DFT results

Task: estimate the r²SCAN result for the (Sn_{Ge}–B_{Ge}) defect complex in diamond-cubic Ge (at the measured lattice, charge -1, atom: Ge with 3 Ge at 2.44 to 2.45 Å and 1 Sn at 2.61 Å, 2.6 Å from the defect).
Answer: ground-state q_Bader(Ge) -0.11 e and Bader charge difference Δq of Ge (defective minus pristine crystal) -0.11 e